Calculated properties

YScAg6 (C2/m) was studied in DFT (r2SCAN), where its ħω_p (intraband, unscreened) equals 4.66 eV, its minimum principal-axis bare plasma energy ħω_p,min equals 3.68 eV, its lowest plasmon frequency equals 10.02 eV, its LSPR quality factor −ε′/ε″ (λ = 633 nm) equals 0.32, its fraction of incident sunlight absorbed by an opaque specimen equals 39 % and its fraction of daylight transmitted by a 10-nm-thick film equals 41 %. SrZnPH (P4/nmm) was studied in DFT (r2SCAN), where its density-of-states mass of conduction electrons equals 0.30 mₑ, its CB effective density of states at 300 K equals 4.2e+18 cm^-3, its ΔE to next CB equals 0.91 eV, its effective mass of holes equals 0.89 mₑ, its hole density-of-states effective mass equals 4.2 mₑ and its valence band effective density of states Nv at 300 K equals 2.2e+20 cm^-3. Within DFT (r2SCAN), Ca2NiGe3 (Fmmm) is found to have a ΔEf of -0.62 eV atom⁻¹. Within DFT (r2SCAN), ScMgNiPt (F-43m) is found to have an average QTAIM atomic volume of Sc of 10.1 Å3, an average QTAIM atomic volume of Mg of 5.4 Å3, an average QTAIM atomic volume of Ni of 18.6 Å3 and an average QTAIM atomic volume of Pt of 28.8 Å3.